Computed values

When Rb2Fe(SO4)2·6H2O Tutton salt is calculated with HSE06, the computed energy band gap is 4.29 eV. When orthorhombic Ca2AgUS5 in Cmc2_1 is calculated with HSE06, the computed energy band gap is 1.78 eV. We ran HSE06 on Hg2MoF5 in C2/m and found that its computed energy band gap is 0.00 eV. We ran r2SCAN on Sr3Pt2Si2 in Immm and found that its computed energy band gap is 0.00 eV. We ran HSE06 on Na9LaSi4S12 in C2 and found that its computed energy band gap is 3.50 eV. When hexagonal Ag8Cr3O12I2 in P6_3/m is calculated with HSE06, the computed energy band gap is 2.48 eV. We ran HSE06 on orthorhombic BaCuF5 in Immm and found that its computed energy band gap is 2.47 eV. When rhombohedral Ba6Pd2AgAu in R3 is calculated with r2SCAN, the computed energy band gap is 0.00 eV. When BaBeAsH in P4/nmm is calculated with HSE06, the computed energy band gap is 1.52 eV. When CrOBr2 in Immm is calculated with r2SCAN+U+rVV10, the computed energy band gap is 0.00 eV. When monoclinic CsAuSeS2 in C2/c is calculated with HSE06, the computed energy band gap is 2.47 eV. When trigonal KSrCuF6 in P312 is calculated with HSE06, the computed energy band gap is 4.28 eV.